Simulation summary

Task: estimate the optPBE-vdW result for antimony substituting for selenium (SbSe) in Pb2 Se1 Sn2 Te3 (P1) (on 1 of 4 sublattice sites).
Answer: energy of substitution 1.42 eV

Task: estimate the HSE06 hybrid DFT result for Nb substituting for Ti (next to 8 Pt, 2 Ta and 2 Ti) in Ti2TaPt3 (Imma) (1 in 12).
Answer: energy of substitution 0.45 eV

Q: What does BEEF-vdW give for Hf substituting for Sc (site 2 of 3) in Sc5SeS5 (P-1) (1 in 15) (remark: doubtful: it includes the strain energy of another functional's geometry)?
A: The energy of substitution is 1.39 eV.

Q: What does DFT (PBEsol) give for silver substituting for palladium (AgPd) in B1 Cu2 Pd6 (Fm-3m) (on 1 of 24 sublattice sites) (remark: doubtful)?
A: The energy of substitution is 0.41 eV.

Q: What does r2SCAN+rVV10 give for yttrium substituting for zirconium (YZr) in Mg1 Nb2 O8 Zr1 (P2) (on 1 of 4 sublattice sites) (remark: doubtful: it includes the strain energy of another functional's geometry)?
A: The energy of substitution is 2.45 eV.

Task: estimate the DFT (PBEsol) result for phosphorus substituting for sulfur (PS) (next to 4 Sc) in Ag1 S8 Sc5 (I-4m2) (on 1 of 16 sublattice sites).
Answer: energy of substitution 2.98 eV

Q: What does SevenNet-0 (machine-learned potential) give for tin substituting for bismuth (SnBi) in Bi2 Ca1 Sc1 (R-3m) (on 1 of 14 sublattice sites)?
A: The energy of substitution is 0.20 eV.

Task: estimate the r2SCAN meta-GGA result for bromine substituting for nitrogen (BrN) in Ti2InN MAX phase (on 1 of 8 sublattice sites).
Answer: energy of substitution 5.93 eV

Task: estimate the MACE-MPA-0 (machine-learned potential) result for Zn substituting for Cu (site 2 of 3) in Pd4AuCu3 (P4/mmm) (1 in 12).
Answer: energy of substitution -1.15 eV

Task: estimate the WC result for copper substituting for manganese (Cu_Mn) in Cr1 Mn1 V3 (C2/c) (on 1 of 6 sublattice sites) (remark: doubtful: it includes the strain energy of another functional's geometry).
Answer: energy of substitution 1.37 eV

Q: What does r2SCAN meta-GGA give for boron substituting for carbon (BC) in C1 N2 O2 Y2 (P63/mmc) (on 1 of 6 sublattice sites)?
A: The energy of substitution is 1.10 eV.

Q: What does DFT-LDA give for hafnium substituting for titanium (HfTi) in Ni2 Te3 Ti1 (P21/m) (on 1 of 4 sublattice sites) (remark: doubtful: it includes the strain energy of another functional's geometry)?
A: The energy of substitution is -0.12 eV.

Q: What does PET-OMat-S (machine-learned potential) give for Mn substituting for Ni in LaPdNi3B (P6/mmm) (1 in 18)?
A: The energy of substitution is 0.67 eV.

Q: What does DFT (PBEsol) give for tungsten substituting for titanium (WTi) (site 3 of 4) in C1 N7 Nb3 Ti5 (Cm) (on 1 of 10 sublattice sites)?
A: The energy of substitution is 3.30 eV.

Task: estimate the DFT (PBEsol) result for Au substituting for Rh (next to 8 Mg and 4 Rh) in Mg2WRh3 (P4/mmm) (1 in 12).
Answer: energy of substitution -0.61 eV

Q: What does SCAN+rVV10 give for Br substituting for Te (site 2 of 5) in Pt4S3Te5 (P3m1) (1 in 20)?
A: The energy of substitution is 0.68 eV.

Task: estimate the DFT (PBEsol) result for B substituting for Zn (site 6 of 7) in MgZn7Se2Te6 (Cm) (1 in 14) (remark: doubtful: it relaxed to a cell whose proportions differ from the given one's by over 8%).
Answer: energy of substitution 3.29 eV

Task: estimate the DFT (PBEsol) result for indium substituting for silicon (InSi) (site 2 of 2) in C5 Si2 Ti1 W2 (R3m) (on 1 of 8 sublattice sites).
Answer: energy of substitution 2.32 eV

Q: What does r2SCAN meta-GGA give for gold substituting for cobalt (AuCo) (site 1 of 4) in Co4 Si5 (P21/m) (on 1 of 16 sublattice sites)?
A: The energy of substitution is 1.47 eV.

Q: What does DFT (PBEsol) give for tin substituting for indium (SnIn) in In1 Pd2 Sb1 (P-6m2) (on 1 of 8 sublattice sites)?
A: The energy of substitution is -0.26 eV.

Q: What does PET-OMat-S (machine-learned potential) give for Y substituting for La (site 2 of 3) in La2O3 (R-3) (1 in 12)?
A: The energy of substitution is -0.24 eV.

Q: What does r2SCAN+SOC give for cadmium substituting for gold (CdAu) in Au1 C2 Si1 Ta4 (P-6m2) (on 1 of 4 sublattice sites)?
A: The energy of substitution is 0.58 eV.

Task: estimate the r2SCAN meta-GGA result for Cl substituting for S (next to 3 Sn) in ZrSn3S4Se4 (C2/m) (1 in 8).
Answer: energy of substitution -0.75 eV

Task: estimate the optB88-vdW result for Ba substituting for Sr in SrMg4Ge3 (P4/mmm) (1 in 4) (remark: doubtful: it includes the strain energy of another functional's geometry).
Answer: energy of substitution -0.26 eV

Q: What does mBEEF give for lead substituting for indium (PbIn) (site 5 of 7) in In7 P6 Sb1 (Cm) (on 1 of 21 sublattice sites) (remark: doubtful: it includes the strain energy of another functional's geometry)?
A: The energy of substitution is 1.26 eV.

Task: estimate the DFT (PBEsol) result for S substituting for Se in AgAlSe2O8 (C2/m) (1 in 8).
Answer: energy of substitution -3.19 eV

Q: What does vdW-DF2 give for titanium substituting for iron (TiFe) (site 2 of 2) in orthorhombic FeSi2 (on 1 of 8 sublattice sites)?
A: The energy of substitution is 1.77 eV.

Q: What does r2SCAN+SOC give for substitutional yttrium (YAu) in bcc Au (on 1 of 32 sublattice sites) (remark: doubtful)?
A: The energy of substitution is -2.75 eV.

Task: estimate the DFT (PBEsol) result for P substituting for Cu in CuAlTe2 (I-42d) (1 in 8).
Answer: energy of substitution 2.26 eV

Task: estimate the PET-OMat-S (machine-learned potential) result for arsenic substituting for germanium (AsGe) (5-fold site) in Au4 Ba2 Ge3 Mg1 (C222) (on 1 of 9 sublattice sites).
Answer: energy of substitution -0.30 eV

Task: estimate the PET-OMat-S (machine-learned potential) result for silicon substituting for arsenic (SiAs) in As1 Ga1 Ni5 (P4/mmm) (on 1 of 4 sublattice sites).
Answer: energy of substitution -0.46 eV

Task: estimate the PET-OMat-S (machine-learned potential) result for Sn substituting for In (next to 3 As and 1 P) in In4Ga3P3As4 (Cm) (1 in 12).
Answer: energy of substitution 0.42 eV